First-principles data

Compound, System, Theory, Remark, Result
"methylated amorphous SiO2 (a model of SiOCH), with 2.8 Si-CH3 and 1.4 OH per nm²", "reaction Ru(PhEt)(Et-chd) → Ru(PhEt)* + Et-chd (Ru(PhEt)(Et-chd) = (1-ethyl-1,4-cyclohexadiene)(ethylbenzene)ruthenium), 1.45 nm² cell, gas at 10 Pa", transition-state theory on r2SCAN+rVV10, "this method missed its lab check on sticking probabilities; a lower path may exist; an upper limit; from a constrained structure, not a true saddle; one patch of a glass that a learned potential made; the slab may have a lower form; with estimated vibrations", Arrhenius Ea of the reaction from the adsorbed state at 250 °C 1.83 eV; base-10 logarithm of the Arrhenius A factor for reaction from the adsorbed precursor state in s⁻¹ at 250 °C 12.0; decadic logarithm of the rate coefficient in s⁻¹ for reaction out of the adsorbed state at 250 °C -5.7; log10 of the probability of reaction per gas-surface collision at 250 °C -16.5
bare ruthenium(0001), "reaction [C2H3O2]* + HfCl4 → Cl* + [C2H3O2]HfCl3* at a full inhibitor layer of acetic acid (bound by AcOH → C2H3O2* + ½ H2; 7.6 per nm²), lateral cell area 1.57 nm², under 10 Pa of gas", transition-state theory on rev-vdW-DF2//r2SCAN+rVV10, not checked against measurements; with estimated vibrations, Arrhenius Ea of the reaction from the adsorbed state at 250 °C 1.61 eV; decadic logarithm of the rate coefficient in s⁻¹ for reaction out of the adsorbed state at 250 °C -3.5; log10 of the probability of reaction per gas-surface collision at 250 °C -18.1
bare copper(111), "reaction RuO4 → RuO3* + O* at a full inhibitor layer of 1,3-dimethylimidazol-2-ylidene (bound by IMe → C5H7N2* + ½ H2; 3.4 per nm²), less one molecule per cell,, lateral cell area 1.48 nm², under 10 Pa of gas", transition-state theory on rev-vdW-DF2//r2SCAN+rVV10, "not checked against measurements; the inhibitors move aside, over an unknown barrier; with estimated vibrations", "Arrhenius Ea of the reaction from the adsorbed state at 250 °C 0.68 eV; decadic logarithm of the rate coefficient in s⁻¹ for reaction out of the adsorbed state at 250 °C 6.6; base-10 logarithm of the reverse rate coefficient in s⁻¹ at 250 °C 10.5; log10 of the gross forward rate per site in s⁻¹ at 250 °C, not corrected for the reverse reaction 4.3"
amorphous Al₂O₃ with 7.2 OH/nm², "reaction O-H* + MoO2Cl2 → O-MoO2Cl* + HCl at a full inhibitor layer of benzotriazole (bound by benzotriazole + OH* → C6H4N3* + H2O; 3.6 per nm²), lateral cell area 1.11 nm², under 10 Pa of gas", transition-state theory on optB88-vdW//r2SCAN+rVV10, not checked against measurements; one patch of a glass that a learned potential made; the slab has a lower form; with estimated vibrations, "Arrhenius Ea of the reaction from the adsorbed state at 400 °C 1.38 eV; decadic logarithm of the rate coefficient in s⁻¹ for reaction out of the adsorbed state at 400 °C 1.0; base-10 logarithm of the reverse rate coefficient in s⁻¹ at 400 °C 8.9; Arrhenius activation energy of the gaseous product's desorption step, 400 °C 0.53 eV; log10 of the rate coefficient for desorption of the gaseous product in s⁻¹ at 400 °C 12.1; log10 of the probability of reaction per gas-surface collision at 400 °C -12.0"
bare tungsten(110), "reaction Hf(NMe2)4 → C8H23HfN4* + H* (by C-H scission; Hf(NMe2)4 = tetrakis(dimethylamido)hafnium) at a full inhibitor layer of HCOOH (bound by HCOOH → CHO2* + ½ H2; 7.4 per nm²), lateral cell area 1.48 nm², under 10 Pa of gas", transition-state theory on rev-vdW-DF2//r2SCAN+rVV10, "not checked against measurements; the inhibitors move aside, over an unknown barrier; with estimated vibrations", Arrhenius Ea of the reaction from the adsorbed state at 250 °C 1.27 eV; decadic logarithm of the rate coefficient in s⁻¹ for reaction out of the adsorbed state at 250 °C 0.8; base-10 logarithm of the reverse rate coefficient in s⁻¹ at 250 °C 3.2; log10 of the probability of reaction per gas-surface collision at 250 °C -12.6
bare cobalt(0001), "reaction Ta(NMe2)5 → C10H29N5Ta* + H* (by C-H scission; Ta(NMe2)5 = pentakis(dimethylamido)tantalum), lateral cell area 0.84 nm², under 10 Pa of gas", transition-state theory on rev-vdW-DF2//r2SCAN+rVV10, this method missed its lab check on sticking probabilities; crowded by its periodic images, Arrhenius Ea of the reaction from the adsorbed state at 250 °C 0.34 eV; decadic logarithm of the rate coefficient in s⁻¹ for reaction out of the adsorbed state at 250 °C 9.2; base-10 logarithm of the reverse rate coefficient in s⁻¹ at 250 °C 7.5; log10 of the probability of reaction per gas-surface collision at 250 °C 0.0
amorphous WO3 with 4.1 OH per nm² (a model of tungsten's native oxide), "reaction O-H* + hexyne → O-(hexyne·H)* (hexyne = 3-hexyne), 1.46 nm² cell, gas at 10 Pa", transition-state theory on rev-vdW-DF2//r2SCAN+rVV10, this method missed its lab check on sticking probabilities; one patch of a glass that a learned potential made, "Arrhenius Ea of the reaction from the adsorbed state at 250 °C 0.89 eV; decadic logarithm of the rate coefficient in s⁻¹ for reaction out of the adsorbed state at 250 °C 3.7; base-10 logarithm of the reverse rate coefficient in s⁻¹ at 250 °C -2.6; log10 of the gross forward rate per site in s⁻¹ at 250 °C, not corrected for the reverse reaction -2.0"
"TiN (100), bare", "reaction Ru(chd)(CO)3 → C9H7O3Ru* + H* (by C-H scission, on the surface's metal atoms; Ru(chd)(CO)3 = tricarbonyl(1,3-cyclohexadiene)ruthenium) at a full inhibitor layer of butylphosphonic acid (bound by BuPO3H2 → PC4H10O3* + ½ H2; 5.6 per nm²), less one molecule per cell,, lateral cell area 1.78 nm², under 10 Pa of gas", transition-state theory on optB88-vdW//r2SCAN+rVV10, "not checked against measurements; from a constrained structure, not a true saddle; with estimated vibrations", Arrhenius Ea of the reaction from the adsorbed state at 250 °C 3.62 eV; decadic logarithm of the rate coefficient in s⁻¹ for reaction out of the adsorbed state at 250 °C -22.5; log10 of the probability of reaction per gas-surface collision at 250 °C -34.3
Si(100)-(2×1) with H-Si-Si-H surface dimers (one H per dimer atom), "reaction Mo(C6H6)2 → Mo(C6H6)* + C6H6, lateral cell area 1.18 nm², under 10 Pa of gas", transition-state theory on rev-vdW-DF2//r2SCAN+rVV10, this method missed its lab check on sticking probabilities; a lower path may exist; other bonds change too; the saddle covers only part of the step, Arrhenius Ea of the reaction from the adsorbed state at 250 °C 1.54 eV; decadic logarithm of the rate coefficient in s⁻¹ for reaction out of the adsorbed state at 250 °C -1.6; base-10 logarithm of the reverse rate coefficient in s⁻¹ at 250 °C 3.2
β-Si₃N₄(0001) with 6.0 OH/nm² and 6.0 NH/nm², "reaction O-H* + Mo(MeCp)(CO)2(NO) → O-Mo(CO)2(NO)* + MeCpH (Mo(MeCp)(CO)2(NO) = dicarbonyl(methylcyclopentadienyl)(nitrosyl)molybdenum), lateral cell area 1.50 nm², under 10 Pa of gas", transition-state theory on r2SCAN+rVV10, this method missed its lab check on sticking probabilities; a higher saddle may lie on the way; an unconfirmed saddle; the slab has a lower form, Arrhenius Ea of the reaction from the adsorbed state at 250 °C 1.44 eV; base-10 logarithm of the Arrhenius A factor for reaction from the adsorbed precursor state in s⁻¹ at 250 °C 12.1; decadic logarithm of the rate coefficient in s⁻¹ for reaction out of the adsorbed state at 250 °C -1.8; log10 of the probability of reaction per gas-surface collision at 250 °C -12.8
Cu2O(100) with 5.6 bridging OH per nm² (a model of copper's native oxide), "reaction O-H* + Si(nPr)(OMe)3 → O-Si(nPr)(OMe)2* + MeOH (Si(nPr)(OMe)3 = trimethoxy(propyl)silane), 1.43 nm² cell, gas at 10 Pa", transition-state theory on HSE06-D3(BJ)//r2SCAN+rVV10, r2SCAN+rVV10 missed its lab check on sticking probabilities, Arrhenius Ea of the reaction from the adsorbed state at 250 °C 1.07 eV; decadic logarithm of the rate coefficient in s⁻¹ for reaction out of the adsorbed state at 250 °C 0.4; base-10 logarithm of the reverse rate coefficient in s⁻¹ at 250 °C -1.9; log10 of the probability of reaction per gas-surface collision at 250 °C -8.5
amorphous TiO2 with 4.1 OH per nm², "reaction O-H* + Ru(tmm)(CO)3 → O-Ru(CO)3(tmm·H)* (Ru(tmm)(CO)3 = tricarbonyl(trimethylenemethane)ruthenium) at a full inhibitor layer of 3-hexyne (bound by hexyne + H* → C6H11*; 2.7 per nm²), 1.46 nm² cell, gas at 10 Pa", transition-state theory on HSE06-D3(BJ)//r2SCAN+rVV10, not checked against measurements; one patch of a glass that a learned potential made; with estimated vibrations, "Arrhenius Ea of the reaction from the adsorbed state at 250 °C 2.20 eV; decadic logarithm of the rate coefficient in s⁻¹ for reaction out of the adsorbed state at 250 °C -8.4; base-10 logarithm of the reverse rate coefficient in s⁻¹ at 250 °C 3.4; log10 of the gross forward rate per site in s⁻¹ at 250 °C, not corrected for the reverse reaction -18.0"